Simulation summary

formula	space group	case	method	remark	result
W3SSe5	-	freestanding sheet	PBEsol	doubtful	ionization energy 5.15 eV
Hf2ZrC3	P-3m1	-	PW91	-	average DOS within approximately ±0.2 eV of the Fermi level 0.139 states/eV per atom